Formula & Space group & Functional & Shear modulus of elasticity [GPa] & Young's modulus of elasticity [GPa] & experiment \\
\hline
Sn4Sr & R-3m & r2SCAN+rVV10 & 23 & 58 & - \\
Ni3CoFe5YSi4 & Ima2 & r²SCAN & 58 & 155 & - \\
ScZrMn3Ga & P63mc & r²SCAN & 71 & 167 & - \\
FeCs3I3Br2F & Pc & r2SCAN+U & 5 & 13 & - \\
MoFe2O6 & Aea2 & r2SCAN+U & 41 & 108 & - \\
Ba4TiIr2O12 & P63mc & r²SCAN & 38 & 100 & - \\
Ir3ThB2 & P6/mmm & r²SCAN & 137 & 351 & - \\
boron subarsenide & Cmce & r2SCAN+rVV10 & 147 & 346 & - \\
Zn2Co4MoHf & P4/mmm & r²SCAN & 94 & 238 & - \\
magnesium aluminum oxide & C2/m & r²SCAN & 38 & 105 & MgAl2O4 (spinel, Fd-3m): shear modulus 109 GPa, Young's modulus 237.9 GPa (ceramic, sintered, about 5% porosity) \\
Ta3Nb2Fe7 & P-3m1 & r²SCAN & 91 & 236 & - \\
AlCo3Mn2 & P63/mmc & r²SCAN & 68 & 176 & - \\
Pt3Co2Fe11 & Pm-3m & r²SCAN & 82 & 216 & - \\
RuTi3O8 & Immm & r²SCAN & 110 & 286 & - \\
Cr8Th3LaSi8 & P4/mmm & PBEsol & 56 & 147 & - \\
TiHf5N5 & C2/m & r²SCAN & 139 & 351 & - \\